Calculated properties

[r2SCAN] interstitial O at the Σ11 (113)[1-10] symmetric tilt grain boundary in L12 Al3Sc, 1 solute atom per 1.11 nm² (remark: not checked against measurements): ΔE_seg for the preferred segregation site, vs an interstitial site in bulk Al3Sc (<0 = bound) = -1.13 eV
[r2SCAN] interstitial N at the coincidence interface of Al3Sc(111) with Ti-terminated TiN(111), most stable interstitial site, one solute atom per 0.87 nm², matched at 1:4 surface cells, rotated by 0°, TiN strained by -3.4% and -3.4% (remark: not checked against measurements; an idealized interface, with no sites tried inside the TiN): segregation energy referenced to an interstitial site in bulk Al3Sc (negative values favor segregation) = -1.05 eV
[PBEsol] interstitial C at the coincidence interface of Al3Sc(111) with Ta-terminated WC-type TaN(0001), one solute atom per 0.87 nm², matched at 1:4 surface cells, rotated by 0°, TaN strained by -1.6% and -1.6% (remark: not checked against measurements; an idealized interface, with no sites tried inside the TaN): ΔE_seg for the preferred segregation site, vs an interstitial site in bulk Al3Sc (<0 = bound) = -0.72 eV
[r2SCAN] F interstitial at the coincidence-lattice interface between Al3Sc(111) and Ru(0001), A = 0.87 nm² per solute, coincidence lattice of 3:13 surface meshes, azimuthal rotation 16.1°, Ru strained by 2.7% and 2.7% (remark: not checked against measurements; an idealized interface, with no sites tried inside the Ru): ΔE_seg for the preferred segregation site, vs an interstitial site in bulk Al3Sc (<0 = bound) = -0.88 eV
[RPBE] interstitial C at the metastable form of the coincidence interface of Al3Sc(111) with N-terminated wurtzite AlN(000-1), one solute per 1.16 nm² of interface, lattice-matched at 4:13 surface cells with a 13.9° twist, mismatch strain of 3.2% and 3.2% taken up by AlN (remark: not checked against measurements; an idealized interface, with no sites tried inside the AlN; the clean interface may be only metastable): ΔE_seg for the preferred segregation site, vs an interstitial site in bulk Al3Sc (<0 = bound) = -1.44 eV